[HSE06] NiPtCo2Fe2 (P-3m1, no. 164), (10-10) face, 7.0 Å film (remark: doubtful: the cells may differ in a second way, such as a distortion that only some of them made, so their differences needn't come from the stated change): net magnetic moment = 1.89 μB per atom
[PET-OMAD-S (machine-learned potential)] Ga2Zr4BC (P2/m, no. 10): energy of mixing from Zr2GaC and Zr2GaB in the R-3m structure = 1.039 meV/atom
[LDA] Ti6Pt7Al16 (Fm-3m): density of states within about 0.4 eV of the Fermi level = 0.343 states/eV per atom
[r²SCAN] TlAgI2 (I4/mcm, no. 140), neutral iodine interstitial (I_i), 32-atom cell, from the pure elements: formation energy = 1.32 eV